Fr2Ga2Sb2O7 in P-3m1, #164, 121Sb nuclear gamma resonance (NGR) spectrum by r²SCAN -> antimony isomer shift referenced to InSb -1.23 mm/s, Mössbauer quadrupole coupling of antimony 13.99 mm/s, EFG tensor eigenvalue V_zz for Sb -31.9 ×10²¹ V/m², asymmetry parameter of the electric field gradient at Sb 0.00
CuScSe2 in C2/m by r²SCAN -> EFG tensor eigenvalue V_zz for Cu -2.23 ×10²¹ V/m², asymmetry parameter of the electric field gradient at Cu 0.35, absolute value of the nuclear quadrupole coupling constant of copper 11.9 MHz, max. NQR freq. (Cu) 6.05 MHz
Ir3Ga2Al in P4/mmm, #123 by r²SCAN -> mean atomic volume 13.7 Å^3/atom
Tl3Cu2HgF9 in P-3m1, #164 by r²SCAN -> magnetic polarization J 0.10 T, spin polarization ratio at the Fermi level -100 %
VZn7 in Fm-3m, #225 by r²SCAN (remark: metallic, and in good metals electrons carry most of the heat) -> electronic thermal conductivity from the Wiedemann–Franz law at room temperature 63 W m⁻¹ K⁻¹, bulk-to-shear modulus ratio 2.22, v_l 4.34 km/s, shear wave velocity 2.30 km/s, mean acoustic wave velocity 2.57 km/s, θ_D 317 K, κ_L,min 0.85 W m⁻¹ K⁻¹
BaIn2O4 in P21/c, #14 by r²SCAN -> average Bader volume of Ba 23.3 Å³, average Bader volume of In 12.1 Å³, average Bader volume of O 14.0 Å³
InNbF6 in R-3m by r²SCAN -> absolute value of the nuclear quadrupole coupling constant of niobium 12.7 MHz, max. NQR freq. (Nb) 2.11 MHz, EFG tensor eigenvalue V_zz for F 2.34 ×10²¹ V/m², asymmetry parameter of the electric field gradient at F 0.81
Y6Ru5Ga in Immm by r²SCAN -> incompressibility 110 GPa